We ran HSE06 on a vanadium substitutional on Zr in magnesium zirconium niobium oxide (MgZrNb2O8) (space group #3) (1 in 4) (remark: doubtful) and found that its theoretical largest energy gap near the Fermi level is 2.960 eV.
When the (10-10) surface plane of CaPd2NiGa4 intermetallic (space group #166) (4.8 Å film) is calculated with HSE06, the electron work function is 4.02 eV.
We ran PET-OMat-S (machine-learned potential) on Zn2GeSiAs4 (space group #1) and found that its atomic volume is 23.1 Å³/atom.
When the (010) surface plane of Au6Ag2In intermetallic (space group #12) (6.3 Å film) is calculated with PBEsol, the electron work function is 4.83 eV.
We ran MACE-MPA-0 (machine-learned potential) on Mn2FePtNi4 intermetallic (space group #65) (remark: doubtful: it relaxed to a cell whose proportions differ from the given one's by over 8%) and found that its bulk modulus B0 is 156 GPa.
We ran PET-OMat-S+D3(BJ) (machine-learned potential) on P substituting for Te in Rb2ZnTe2 (space group Ibam) (1 in 12) and found that its substitution energy is 1.91 eV.
We ran MACE-MPA-0 (machine-learned potential) on the neutral point defect V_Ni (site 3 of 3) in IrCo6Ni5 intermetallic (space group #65) (36-atom cell, from the pure elements) and found that its E_form is 1.75 eV.
We ran HSE06 on the (100) surface plane of SrMg2PtIn intermetallic (space group #107) (8.7 Å film) and found that its density of states N(E) averaged over approximately EF ± 0.2 eV is 0.500 states/eV per atom.